- LaScSb (I4/mmm): r2SCAN-L DOS within ~0.2 eV of EF 1.411 states/eV per atom
- CdAu2Al (Cm): DFT (PBEsol) DOS within ~0.2 eV of EF 0.245 states/eV per atom, average vF 10.51 10⁵ m/s, G_VRH 21.17 GPa, VRH-averaged elastic modulus E 59.78 GPa, isotropically averaged Drude plasma energy 7.002 eV, ρ0λ averaged over transport directions 12.21 10⁻¹⁶ Ω m²
- rhombohedral YLaSbTe (R3m, rhombohedral): optB86b-vdW DOS within ~0.2 eV of EF 0.437 states/eV per atom, average vF 6.036 10⁵ m/s
- rhombohedral SnGe6Si (R3m, rhombohedral): r2SCAN meta-GGA DOS within ~0.2 eV of EF 0.015 states/eV per atom
- hexagonal GaRuSc (P-62m, hexagonal): MS0 DOS within ~0.2 eV of EF 0.519 states/eV per atom
- Ru2Al3 (I4/mmm), +2% uniaxial strain along [100], other dimensions held: r2SCAN-L DOS within ~0.2 eV of EF 0.268 states/eV per atom, total energy per atom referenced to zero strain 5.222 meV/atom, longitudinal stress in uniaxial tension (+) or compression (−) 6.094 GPa
- Hf2TiRh (P4/mmm): MGGAC DOS within ~0.2 eV of EF 1.117 states/eV per atom, average vF 2.770 10⁵ m/s
- CdSn4SeTe4 (I4mm): r2SCAN+rVV10 DOS within ~0.2 eV of EF 0.096 states/eV per atom
- Sc2RuCo (P4/mmm): DFT-LDA DOS within ~0.2 eV of EF 0.486 states/eV per atom, average vF 4.964 10⁵ m/s
- Hf2PdAg (P4/mmm): HSE06 hybrid DFT (remark: doubtful) DOS within ~0.2 eV of EF 0.832 states/eV per atom, average vF 4.146 10⁵ m/s
- hexagonal RuNbZrC (P63mc, hexagonal): DFT (PBEsol) DOS within ~0.2 eV of EF 0.532 states/eV per atom, G_VRH 90.26 GPa, VRH-averaged elastic modulus E 238.4 GPa, elastic tensor component C11 369.5 GPa, elastic tensor component C12 130.1 GPa, elastic tensor component C13 148.4 GPa
- cubic GaCoOsHf (F-43m, cubic), with the lattice vectors of HfFeCoGa: revTPSS DOS within ~0.2 eV of EF 0.172 states/eV per atom, average vF 2.589 10⁵ m/s, maximum atom-resolved spin moment 0.000 μ_B
- LaSrMg4 (F-43m): WC DOS within ~0.2 eV of EF 0.769 states/eV per atom
- cubic Ni4PdMo (F-43m, cubic): r2SCAN meta-GGA DOS within ~0.2 eV of EF 0.878 states/eV per atom
- trigonal Al4N3P (P3m1, trigonal): DFT (PBEsol) DOS within ~0.2 eV of EF 0.069 states/eV per atom
- orthorhombic Cu2GeSe3 (Imm2, orthorhombic), (010)-plane biaxial strain: +1%: WC DOS within ~0.2 eV of EF 0.176 states/eV per atom